DFT results

PBEsol run on (1 0 0)-oriented CeCu2Si2 surface in I4/mmm, tetragonal, slab thickness = 8.1 Å finished: DOS within ~0.2 eV of EF = 2.374 states/eV per atom
AM05 run on Ta5RhPt4 in P4/mmm, (110) surface, 7.9 Å film (remark: doubtful: it includes the strain energy of another functional's geometry) finished: γ_surf = 3.1 J/m2
r²SCAN+rVV10 run on TiMnO4 in P2_1/c, monoclinic, Ti(Mn)^{0} center, 36-atom simulation cell finished: total spin magnetic moment of the cell = 3 μ_B, largest atomic spin magnetic moment = 2.562 μ_B
r2SCAN run on NbRhCo4 in F-43m, cubic, N(i)^{0} center, 24-atom supercell, referenced to the pure elements finished: defect formation enthalpy ΔHf = 1.1 eV
r2SCAN run on Ca5ZnPb3 in P63/mcm, (11-20) surface, 9.4 Å film finished: theoretical bandgap = 0.0 eV
PBEsol run on (0 0 1)-oriented Ba2TaO4 surface in I4/mmm, tetragonal, slab thickness = 13.3 Å finished: DOS within ~0.2 eV of EF = 0.369 states/eV per atom
PBEsol run on (0 1 0)-oriented HfRhAs surface in Pnma, orthorhombic, slab thickness = 7.8 Å finished: vacuum work function = 4.4 eV
r2SCAN run on (1 1 0)-oriented Zr2Ag3 surface in I4/mmm, tetragonal, slab thickness = 9.5 Å finished: γ_surf = 1.5 J/m2
r2SCAN run on La3Pt2NiIn3 in P-62m, (10-10) surface, 13.1 Å film finished: average nearest-neighbour interatomic distance = 2.864 Å, film thickness (nucleus to nucleus) = 11.72 Å, minimum interatomic distance = 2.679 Å
GAM run on Zr3FeN in Cmcm, orthorhombic, Ga(Fe) center, 1 of 6 replaced (remark: doubtful: it includes the strain energy of another functional's geometry) finished: energy of substitution = -1.9 eV
r2SCAN run on AgRh3Pt5 in Fmm2, orthorhombic finished: DOS within ~0.4 eV of EF = 1.529 states/eV per atom, Hill shear modulus = 84.52 GPa, E_VRH = 227.6 GPa, E_mix (ref. Rh4Pt5 and Ag4Pt5, both I4/mmm) = 60.74 meV/atom, Poisson's ratio (Voigt–Reuss–Hill average) = 0.346, longitudinal wave velocity of the polycrystalline aggregate = 4.575 km s⁻¹
rev-vdW-DF2 run on Sr2OPo in P4/nmm, tetragonal finished: theoretical smallest valence-to-conduction band gap at the same k-point = 1.803 eV
r2SCAN run on RhPd4Ni4 in I4/mmm, tetragonal finished: DOS within ~0.2 eV of EF = 0.993 states/eV per atom, spin polarization near the Fermi level = -74.60 %, Hill shear modulus = 73.85 GPa, E_VRH = 196.9 GPa, elastic stiffness constant C11 = 284.9 GPa, elastic stiffness constant C12 = 141.1 GPa
r2SCAN run on In3GaN4 in R-3m finished: lattice parameter a = 3.222 Å, lattice constant c = 31.65 Å, ρ = 8.232 g/cm3, average nearest-neighbour interatomic distance = 2.263 Å, minimum interatomic distance = 2.193 Å
PBEsol run on RhPt, (10-11) film, ~9 Å slab cut parallel to {533} of the cubic parent structure, with Ni occupying the outermost Pt sites finished: average nearest-neighbour interatomic distance = 2.600 Å, thickness between the outermost atoms = 8.178 Å, distance from a substituted site to the nearest host atom in the film = 2.475 Å
SG4 run on SbP5 in P2_1/m, monoclinic finished: DOS within ~0.4 eV of EF = 0.139 states/eV per atom
PET-OMat-S (machine-learned potential) run on Fe2Pt4Ni3 in C2/m, monoclinic (remark: without LO-TO splitting) finished: highest-frequency Γ mode without LO–TO splitting = 252 cm⁻¹
SevenNet-l3i5+D3(BJ) (machine-learned potential) run on LiAgGa2S4 in I-4, Au substituting for Ag, 1 in 4 finished: energy of substitution = 0.8 eV
HSE06 run on (1 1 0)-oriented RbScO2 surface in I-42d, tetragonal, slab thickness = 4.2 Å finished: theoretical smallest valence-to-conduction band gap at the same k-point = 3.697 eV
r2SCAN run on ordered Cs0.5Rb0.5LaO2 in P-6m2, hexagonal, Sr(La) center, 1 of 8 replaced finished: total spin magnetic moment of the cell = 1 μ_B, largest atomic spin magnetic moment = 0.147 μ_B
r²SCAN+SOC run on Ba2Ag4Zn3Ga in P-4m2, tetragonal, Vac(Ag)^{0} center (site 1 of 3), 30-atom simulation cell finished: DOS within ~0.4 eV of EF = 0.521 states/eV per atom
MACE-MPA-0 (machine-learned potential) run on CaRh3Ga2 in P6/mmm, hexagonal, H(i)^{0} center, 36-atom supercell, referenced to the pure elements finished: defect formation enthalpy ΔHf = -0.6 eV
PBEsol+D3(BJ) run on Cd6SSe5 in P31m, trigonal finished: E_form = -0.5 eV per atom
AM05 run on Ca2Pt3PdAl4 in P-4m2, tetragonal, Al(Pd)^{0} center, 40-atom supercell, referenced to the pure elements (remark: doubtful: it includes the strain energy of another functional's geometry) finished: defect formation enthalpy ΔHf = 1.3 eV
TASK run on La5As4Bi in I4/mmm, neutral Bi interstitial, 30-atom cell finished: DOS within ~0.4 eV of EF = 0.137 states/eV per atom
r²SCAN+SOC run on ordered In0.5Ga0.5BP2 in Amm2, orthorhombic, P(Ga)^{0} center, 32-atom supercell, referenced to the pure elements (remark: doubtful: it includes the strain energy of another functional's geometry) finished: defect formation enthalpy ΔHf = 2.6 eV
rVV10 run on Ta2W3S9Se in R3m, rhombohedral, Vac(W)^{0} center (site 1 of 3), 45-atom simulation cell finished: DOS within ~0.4 eV of EF = 0.400 states/eV per atom
r²SCAN+rVV10 run on Hf3ZrSeTe7 in Cm (remark: doubtful: it includes the strain energy of another functional's geometry) finished: E_form = -1.1 eV per atom
BEEF-vdW run on ordered TaW0.5Mo0.5N2 in P2/m, monoclinic, Vac(Mo)^{0} center, 32-atom simulation cell finished: DOS within ~0.4 eV of EF = 0.337 states/eV per atom
PBEsol run on Sc5PtAu4 in P4/mmm finished: bulk modulus K = 123 GPa
r²SCAN+D3(BJ)-ATM run on USbAsO6 in Cm, sheet, 2 layers (remark: doubtful) finished: E_vac − E_CBM = 4.3 eV
PBEsol run on NbNiGe in I4/mmm, tetragonal finished: bulk modulus K = 204 GPa